DFT results

Crystal  Symmetry  System  Theory  Remark  Result
Hf4Zr  I4/m  -  r²SCAN  -  average volume per atom 22.6 Å³/atom
monoclinic Mg4STe2Se  Pm, monoclinic  -  PBEsol  -  static dielectric constant κ 7.8
orthorhombic La4NiIn3  Pmm2, orthorhombic  -  r²SCAN+rVV10  -  density of states within about 0.2 eV of the Fermi energy 0.895 states/eV per atom
rhombohedral ScC3O6H3  R3m, rhombohedral  -  HLE16  -  calculated smallest valence-to-conduction band gap at the same k-point 3.599 eV
orthorhombic Nb5Si  Cmmm, orthorhombic  -  PBEsol  -  density of states within about 0.4 eV of the Fermi energy 0.872 states/eV per atom
tetragonal strontium carbide  -  ε_biax = -4.5% in the (001) plane  r²SCAN  -  calculated bandgap 1.63 eV
rhombohedral ZnHgTi2O6  R3, rhombohedral  +2.4% uniaxial strain parallel to [0001]  HSE06  -  calculated bandgap 3.86 eV
cubic Ag3SbO4  P-43n, cubic  -  r²SCAN  -  density of states within about 0.4 eV of the Fermi energy 0.381 states/eV per atom
B20 PtAl  P213  +2.25% shear strain between [110] and [001]  HSE06  without LO-TO splitting  top zone-centre optical mode 352 cm⁻¹
tetragonal SrScGa  P4/nmm, tetragonal  -  optPBE-vdW  -  density of states within about 0.4 eV of the Fermi energy 0.680 states/eV per atom
B19 WIr  Pmma  -  LDA  -  density of states within about 0.2 eV of the Fermi energy 0.625 states/eV per atom; ⟨v_F⟩ 5.473 10⁵ m/s
trigonal Mn3Al2Sn  P-3m1, trigonal  -  SCAN  -  density of states within about 0.2 eV of the Fermi energy 0.628 states/eV per atom; spin polarization around the Fermi energy -59.90 %; maximum site-projected spin moment 3.222 μ_B